{"compound": "Ti₄ZnGa₁₁", "space_group": "P4mm, no. 99", "method": "HSE06", "electronic density of states near the Fermi level (within about 0.4 eV) [states/eV per atom]": 0.233, "Voigt–Reuss–Hill shear modulus [GPa]": 74.91, "Young's modulus (Voigt–Reuss–Hill average) [GPa]": 183.6, "single-crystal elastic constant C11 [GPa]": 218.2, "single-crystal elastic constant C12 [GPa]": 68.57, "single-crystal elastic constant C13 [GPa]": 54.70}
{"compound": "CuCr₅Se₈", "space_group": "I4̄m2, no. 119", "method": "HISS", "electronic density of states near the Fermi level (within about 0.4 eV) [states/eV per atom]": 0.173, "near-E_F spin polarization [%]": 69.70, "maximum spin magnetic moment on a single atom [μB]": 3.551}
{"compound": "Y₈BTe₄Se₃", "space_group": "R3̄m, no. 166", "system": "S-for-Te substitution (site 1 of 2), site fraction 1/8", "method": "PBEsol", "electronic density of states near the Fermi level (within about 0.4 eV) [states/eV per atom]": 0.353}
{"compound": "Ca₂Pd₄PAs₃", "space_group": "P4̄m2, no. 115", "system": "neutral interstitial B, 40-atom supercell", "method": "HSE06", "electronic density of states near the Fermi level (within about 0.4 eV) [states/eV per atom]": 0.301}
{"compound": "Ta3Nb5P8", "space_group": "Cm", "system": "neutral P vacancy (site 4 of 8), 32-atom cell", "method": "r²SCAN+SOC", "electronic density of states near the Fermi level (within about 0.4 eV) [states/eV per atom]": 0.306}
{"compound": "MnFe2Si", "space_group": "Fm-3m", "method": "HISS", "electronic density of states near the Fermi level (within about 0.4 eV) [states/eV per atom]": 0.561, "near-E_F spin polarization [%]": -53.98, "maximum spin magnetic moment on a single atom [μB]": 3.142}
{"compound": "BaVNiP₂", "space_group": "I4̄m2, no. 119", "method": "optB88-vdW", "electronic density of states near the Fermi level (within about 0.4 eV) [states/eV per atom]": 0.526, "near-E_F spin polarization [%]": 31.65, "maximum spin magnetic moment on a single atom [μB]": 0.989}
{"compound": "YSc₂AlC", "space_group": "P4/mmm, no. 123", "method": "BEEF-vdW", "electronic density of states near the Fermi level (within about 0.4 eV) [states/eV per atom]": 0.410}
{"compound": "Y6Pt13Ga4", "space_group": "Im-3m", "system": "Ir substituting for Pt (6-fold site), 1 in 26", "method": "PBEsol", "electronic density of states near the Fermi level (within about 0.4 eV) [states/eV per atom]": 0.343}
{"compound": "vanadium disilicide", "space_group": "P3₂12, no. 153", "system": "Bi-for-vanadium substitution, site fraction 1/9", "method": "MS-PBEl", "electronic density of states near the Fermi level (within about 0.4 eV) [states/eV per atom]": 0.410}
{"compound": "ScIn₂S₄", "space_group": "Imma, no. 74", "system": "neutral S monovacancy (next to 2 In and 2 Sc), 28-atom supercell", "method": "PBEsol", "electronic density of states near the Fermi level (within about 0.4 eV) [states/eV per atom]": 0.311}
{"compound": "Ti₂In₃Al₃", "space_group": "Pmmm, no. 47", "method": "r2SCAN", "electronic density of states near the Fermi level (within about 0.4 eV) [states/eV per atom]": 0.577}
{"compound": "La₂Pd₄Ge₃Si", "space_group": "P4̄m2, no. 115", "system": "In-for-Pd substitution (site 1 of 3), site fraction 1/16", "method": "r²SCAN+SOC", "electronic density of states near the Fermi level (within about 0.4 eV) [states/eV per atom]": 0.440}
{"compound": "Mg₃Pt₄Zn", "space_group": "C2/m, no. 12", "system": "Ca-for-Mg substitution (next to 8 Pt and 4 Zn), site fraction 1/12", "method": "HSEsol", "electronic density of states near the Fermi level (within about 0.4 eV) [states/eV per atom]": 0.199}
{"compound": "Sn₃CuO₄", "system": "P-for-O substitution (next to 4 Sn) in a sheet, site fraction 1/16", "method": "PBEsol", "electronic density of states near the Fermi level (within about 0.4 eV) [states/eV per atom]": 0.355}
{"compound": "RhBi2", "space_group": "P-1", "method": "SCAN", "electronic density of states near the Fermi level (within about 0.4 eV) [states/eV per atom]": 0.284}
{"compound": "SrNiAl₂", "space_group": "Cmcm, no. 63", "system": "Tl-for-Al substitution, site fraction 1/16", "method": "MS-B86bl", "electronic density of states near the Fermi level (within about 0.4 eV) [states/eV per atom]": 0.501}
{"compound": "Y4SnPTe2", "space_group": "P2/m", "system": "neutral P vacancy, 32-atom cell", "method": "r²SCAN+SOC", "electronic density of states near the Fermi level (within about 0.4 eV) [states/eV per atom]": 0.335}
{"compound": "Ba3Pt7Sn2", "space_group": "C2/m", "system": "neutral C interstitial, 36-atom cell", "method": "r²SCAN+SOC", "electronic density of states near the Fermi level (within about 0.4 eV) [states/eV per atom]": 0.379}
{"compound": "AgIn2Ga9", "space_group": "P4/mmm", "system": "neutral Ga vacancy (site 2 of 4), 24-atom cell", "method": "LDA", "electronic density of states near the Fermi level (within about 0.4 eV) [states/eV per atom]": 0.404}
{"compound": "α-iron disilicide", "system": "Al-for-Si substitution, site fraction 1/36", "method": "HSE06", "electronic density of states near the Fermi level (within about 0.4 eV) [states/eV per atom]": 0.209}
{"compound": "Pd5SnTe2", "system": "neutral Pd-on-Sn antisite in a sheet, 32-atom cell", "method": "r2SCAN", "electronic density of states near the Fermi level (within about 0.4 eV) [states/eV per atom]": 0.535}
{"compound": "MgAg₆Bi", "space_group": "P6̄m2, no. 187", "method": "r²SCAN-L", "electronic density of states near the Fermi level (within about 0.4 eV) [states/eV per atom]": 0.336}
{"compound": "cadmium oxide", "space_group": "Fm3̄m, no. 225", "system": "Br-for-O substitution, site fraction 1/16", "method": "r²SCAN+D3(BJ)", "electronic density of states near the Fermi level (within about 0.4 eV) [states/eV per atom]": 0.038}